DFT results

optB88-vdW//rev-vdW-DF2 run on CH3CHCH2 adsorbed on Si-terminated NbSi2(10-12) (remark: the same calculation in rev-vdW-DF2 missed its lab check) finished: surface binding energy of the adsorbate, Eb (negative if bound) = -1.05 eV, formation energy (reference species: CH4(g), H2(g)) = 1.76 eV
r2SCAN-D4//ωB97X-D3(BJ) run on the gas-phase dissociative ionization e⁻ + iPr-amd → (CH3)2CHNC(CH3)N + iPr⁺ + 2 e⁻, parent molecule: the neutral radical of the N,N'-diisopropylacetamidinato ligand (remark: not checked against measurements) finished: thermochemical threshold at 0 K = 10.25 eV
HISS run on an O vacancy with added H near the interface of amorphous Al2O3 on amorphous InGaZnO4, 1.2 Å into the amorphous Al2O3 from interface 1 (remark: one site in one model; includes a wider rearrangement of the stack; a lower structure may be missing; the passivant doesn't stay bonded at the defect; not checked against measurements) finished: energy released on binding a free H atom, with the defect in charge state +2 both before and after = 1.51 eV, binding energy Eb referenced to an isolated H atom, positive for a bound state, for the Fermi level at the valence band maximum of amorphous InGaZnO4 = 6.48 eV, hydrogen binding energy (positive when bound, relative to the free atom) for a midgap Fermi level in amorphous InGaZnO4 = 4.70 eV, energy required to remove the H atom to a free atom, with the Fermi level at the CBM of amorphous InGaZnO4 = 2.93 eV
B3LYP-D4/C-PCM with no outer waters run on [Ge(HO2)2(OH)4]²⁻ dissolved in water, octahedral, singlet, ligand bound by 2 O, protonated at O ×2; ligand, in any protonation state: peroxide finished: max. harmonic vib. freq. = 3810 1/cm
r2SCAN+rVV10 run on isolated Ru adatom on a 1T-SnS2 monolayer, unreacted with the surface (remark: this method missed its lab check) finished: adatom adsorption energy vs. free atom, sign chosen so that positive means bound = 4.80 eV
DFT (r2SCAN) run on amorphous In-Ga-Zn oxide (In:Ga:Zn = 3:2:1), O atom (bonded to 2 Ga and 1 Zn; 2.77 Å from the defect) at interstitial H (charge -1; as H on metal; nearest metals In at 1.7 Å, Zn at 2.8 Å, In at 3.1 Å, Ga at 3.2 Å and Ga at 3.2 Å) (remark: such values missed their lab check; a learned potential made the glass; usually not the lowest form at this charge) finished: ¹⁷O quadrupole coupling C_Q (eQV_zz/h) = 4.20 MHz, asymmetry parameter of the nuclear quadrupole interaction = 0.21
r2SCAN ΔSCF on r2SCAN+rVV10 geometries run on fluorinated (-111) face of monoclinic-phase HfO2 carrying 18.3 fluorine atoms per square nanometer, Cl atom (bonded to Hf; one of 3 alike) of intact adsorbed HfCl4, coverage 0.76 per nm² (remark: not checked against measurements; the surface is metastable, as it has a lower form; partly dissociated, with a bond stretched by over 18%; a bond of the surface opens) finished: Cl 2p3/2 BE shift (reference: Cl attached to Hf in HfCl4 vapor) = -1.31 eV, initial-state Cl 2p3/2 chemical shift referenced to Hf-bonded Cl in the free HfCl4 molecule = -0.34 eV, final-state contribution to the Cl 2p3/2 core-level shift relative to Cl bonded to Hf in gas-phase HfCl4 = -0.97 eV
r2SCAN+rVV10 run on Cl-terminated Si(001)-2×1 (except at the reaction site), reaction Si(SiH3)4(g) → Si(SiH3)3* + SiH3* (dissociative adsorption) at the two atoms of one dimer (bare Si and bare Si), 2.36 nm² cell finished: change in outward dipole moment per cell from the initial surface to the transition state = 0.22 e Å, change in the cell's outward dipole (with the products adsorbed, from the surface before the step) = 0.19 e Å
r2SCAN + a wind-force scattering model run on Ru (P63/mmc), jump of one solute Ir atom into a neighboring Ru vacancy, 2.7 Å jump with fractional vector 1, 1, 0 (remark: this method missed its lab check; its sign is often wrong in transition metals) finished: wind effective charge–resistivity product K for current along the hop direction (negative if the atom is pushed with the electrons) = 47 μΩ-cm
RPBE//rev-vdW-DF2 run on the reaction TiBr2* + H* → TiBr* + HBr* on Al-terminated Al3Ti(110) (remark: this method puts whole depositions too far uphill; the program warned about an electronic state) finished: ΔE_rxn (species adsorbed separately) = 1.58 eV
r2SCAN+rVV10 with HSE06 band edges run on molybdenite (molybdenum disulfide) (P63/mmc), gold substituting for molybdenum (remark: spin-orbit coupling matters here, and is left out; less sure for a partly filled d or f shell) finished: trap level Et − Ev (0/+) = 0.12 eV, trap depth Ec − Et (0/+) = 1.35 eV, trap level Et − Ev (-/0) = 0.78 eV, trap depth Ec − Et (-/0) = 0.70 eV
r2SCAN+rVV10 + spin-orbit coupling run on Te-substitutional Al in freestanding ML 2H-MoTe2 (remark: such values missed their lab check) finished: trap level Et − Ev (0/+) = -0.30 eV, trap depth Ec − Et (0/+) = 1.34 eV, (+1/0) charge transition level relative to the vacuum level = -5.25 eV, trap level Et − Ev (-/0) = 0.41 eV, trap depth Ec − Et (-/0) = 0.63 eV, (0/-1) charge transition level relative to the vacuum level = -4.54 eV